Computed values

| crystal | symmetry | case | theory | remark | result |
|---|---|---|---|---|---|
| monoclinic ordered Sc0.125Al0.875N | Cm | bromine incorporated on the nitrogen sublattice (Br_N), ordered-alloy cell, site 2a, Al coordination number 4, mean interatomic distance to these Al atoms 1.94 Å | DD-RSH-CAM | not converged with the cell's size; a charge may not be stable | trap level Et − Ev (0/1−) 5.93 eV; trap depth Ec − Et (0/1−) 0.07 eV |
| β-Si3N4(0001) termination carrying 6.0 OH + 6.0 NH per nm² | - | Si atom (bonded to 3 Cl and Si) of intact adsorbed Si2Cl6, 0.67 nm⁻² coverage | r2SCAN ΔSCF on r2SCAN+rVV10 geometries | its lab check passed, but had no case like this; the surface is metastable, as it has a lower form; partly dissociated, with a bond stretched by over 18%; a bond of the surface opens | BE(Si 2p3/2) relative to E_vac of the surface prior to adsorption (single-line experimental calibration) 108.10 eV; Si 2p3/2 core-level shift with respect to the substrate line 1.01 eV; initial-state contribution to the Si 2p3/2 core-level shift relative to the substrate peak 0.95 eV; final-state relaxation term in BE(Si 2p3/2) − BE(substrate Si 2p3/2) 0.06 eV |